First-principles data

* amorphous InGaZnO4 of low density (5.53 g/cm³), In atom (bonded to 5 O; 3.86 Å from the defect) at interstitial H (charge -1; as a hydroxyl; nearest metals Ga at 2.4 Å, Zn at 2.5 Å, In at 3.1 Å, Ga at 3.4 Å and Zn at 3.6 Å): r2SCAN meta-GGA (remark: not checked against measurements; a learned potential made the glass; metals trap two of the electrons, and in HSE06 such forms are almost never as stable as charge +1; includes a lasting rearrangement of the glass; without the cell's charged background, about 0.2 eV higher per unit of positive charge; with the core hole its sign may differ) initial-state In 1s core-level shift (CLS) from the mean In binding energy in the defect-free film -0.45 eV, initial-state In 1s core-level binding energy shift relative to the same atom in the defect-free structure -0.24 eV